cubic titanium trialuminide, -1% uniaxial deformation along [110] by GGA-PBEsol (remark: without LO-TO splitting) -> highest Γ-point phonon frequency 360 1/cm
LiCa2RuO6 (I4/m) by SevenNet-0 (machine-learned potential) (remark: without LO-TO splitting) -> highest Γ-point phonon frequency 716 1/cm
Zr2Hf4TaMoGe4 (I4mm) by r²SCAN (remark: without LO-TO splitting) -> highest Γ-point phonon frequency 264 1/cm
C14H10N2 (P2_1/c) by HSE06+D3(BJ) (remark: without LO-TO splitting) -> highest Γ-point phonon frequency 3620 1/cm